Calculated properties

r²SCAN gives a (101̄1) slab of Zr₆Fe₇ in R3̄m (12.7 Å thick) (remark: doubtful: it includes the strain energy of another functional's geometry) a surface formation energy of 2.12 J/m².

HSE06 predicts that γ-Ba₄Ta₂O₉ in P6₃/m has a computed maximum gap around the Fermi energy of 5.650 eV and a computed energy gap between occupied and unoccupied states of 5.650 eV.

r²SCAN gives YScCO in C2/m (remark: doubtful) a harmonic average of the effective mass of holes over crystal directions of 0.658 m₀.

HSE06 gives a Te dopant on a Br site (Te_Br) in K₃F₂Br in Immm (substitution level 1/5) (remark: doubtful: two programs disagree under PBEsol) a maximum spin magnetic moment on a single atom of 0.758 Bohr magnetons.

mBEEF gives a film with its surfaces parallel to the (001) planes of ZrTaSi (film thickness ~7 Å, plane indexed on the ordered lattice) a DOS within ~0.2 eV of E_F of 0.623 states/eV per atom.

r²SCAN predicts that a neutral La vacancy defect (Vac_La) in La₂ZnCrO₆ in R3̄ (periodic cell with 40 atoms) has an average outward displacement of the defect's nearest neighbors of 0.119 angstrom and a greatest distance moved by any host atom of 0.154 angstrom.

GGA-PBEsol gives a neutral native Y interstitial (Yᵢ) in YNi₃Zn₂ in Cmmm (36-atom simulation cell, with respect to the elemental phases) an E_form of 3.38 eV.

r²SCAN predicts that a sheet of MnPdO4 in C2/m (1 layer) (remark: not the ground state) has a VBM depth below vacuum of 8.21 eV.

HSE06 predicts that a (101̄0) slab of Zr₆CN₂ in P3̄1m (9.8 Å thick) (remark: doubtful: it includes the strain energy of another functional's geometry) has a surface formation energy of 2.00 J/m².

PBEsol+SOC gives an Ir dopant on an Al site (Ir_Al) (next to 1 N) in Al₆C₃N₂ in R3̄m (substitution level 1/24) (remark: doubtful: the moment doesn't fit the electron count, so bands are partly filled on this k-mesh) a cell spin magnetic moment of 0.561 Bohr magnetons, a maximum spin magnetic moment on a single atom of 0.171 Bohr magnetons and a magnitude of the largest atomic orbital magnetic moment of 0.021 Bohr magnetons.

GGA-PBEsol predicts that a (110) film of LaAgCu (about 8 Å thick (on the ordered crystal's own axes), with Lu for the outermost La) has an electron work function of 3.06 eV.

B3PW91 gives Cd₅HgS₂Se₄ in P1 (remark: doubtful: it includes the strain energy of another functional's geometry) an E_mix (ref. Cd₃SSe₂ and Hg₃SSe₂, both Cc) of 3.421 meV/atom.

HSE06 predicts that a (101) slab of Au₅Ag₄Zn in P4/mmm (11.4 Å thick) has a computed bandgap of 0.00 eV.

TM gives a (010) slab of Au₃Sn₂ in Fdd2 (10.4 Å thick) an electron work function of 4.36 eV.

GGA-PBEsol predicts that the (100) surface of Sr3Cu2Ga7 in C2/m (13.7 Å film) has an electron work function of 3.21 eV.

r²SCAN gives a neutral C vacancy defect (Vac_C) (next to 2 Ta and 4 Ti) in Ti₃TaC₂ in R3̄m (periodic cell with 24 atoms) an average outward displacement of the defect's nearest neighbors of 0.007 angstrom and a greatest distance moved by any host atom of 0.058 angstrom.

HSE06 predicts that a neutral V vacancy (site 1 of 2) in Ta2WV3C6 in C2/m (24-atom cell, from the pure elements) (remark: doubtful: it includes the strain energy of another functional's geometry) has an E_form of 4.60 eV.

GGA-PBEsol gives a Pt dopant on a Li site (Pt_Li) in LiSr₂SiO₄F in P2₁/m (substitution level 1/4) a substitution energy E_sub of 6.44 eV.

GGA-PBEsol predicts that HfTiMoCu in P4mm (remark: without LO-TO splitting) has a highest-frequency Γ mode without LO–TO splitting of 277 cm⁻¹.

r²SCAN predicts that a neutral B vacancy defect (Vac_B) in In₃BN₄ in P4̄3m (periodic cell with 64 atoms) has an average outward displacement of the defect's nearest neighbors of 0.977 angstrom and a greatest distance moved by any host atom of 1.783 angstrom.

GGA-PBEsol gives a (100) slab of inverse trirutile Cr₂WO₆ in P4₂/mnm (9.1 Å thick) (remark: not the ground state) a net magnetic moment μ of 0.67 μ_B/atom.

PBEsol+DMFT gives the (10-11) surface of Ti2Ta in P6/mmm (4.5 Å film) a largest equal-time local magnetic moment of any d shell of 1.681 Bohr magnetons and a quasiparticle mass renormalization of 1.208.

MACE-MPA-0+D3(BJ) (machine-learned potential) gives tolovkite (IrSbS) in P2₁3 an E_form of -0.61 eV/atom.

r²SCAN predicts that a (110) slab of Ti₃Ta₂Ru₄Co in P4mm (4.3 Å thick) has a DOS within ~0.2 eV of E_F of 0.778 states/eV per atom.

GGA-PBEsol predicts that a (100) slab of SrTiNiAs₂ in I4̄m2 (5.9 Å thick) has a net magnetic moment μ of 0.11 μ_B/atom.

PET-OMat-S (machine-learned potential) gives a (010) slab of V₄Pd in Fmmm (4.2 Å thick) a surface formation energy of 2.22 J/m².

r²SCAN predicts that Pb₃S₂I₂ in C2/m has a harmonic average of the effective mass of holes over crystal directions of 0.410 m₀.

HSE06 gives a Sb dopant on an Ir site (Sb_Ir) in A15 Nb₃Ir (dopant: Sb, 25%) a DOS within ~0.4 eV of E_F of 0.732 states/eV per atom.

TM predicts that Hf substituting for Zr in ZrRuNiIn in F-43m (1 in 8) has a DOS within ~0.4 eV of E_F of 0.671 states/eV per atom.

r²SCAN+rVV10 gives a (100) slab of Sc₃SnO in P4/mbm (9.2 Å thick) an electron work function of 2.78 eV.

GGA-PBEsol predicts that Fe₂CoPtNi₂ in P4mm has a bulk modulus B_0 of 226 GPa.

GGA-PBEsol predicts that a Pb dopant on a Mg site (Pb_Mg) in MgFe₂ in Fd3̄m (substitution level 1/8) has a substitution energy E_sub of 0.81 eV.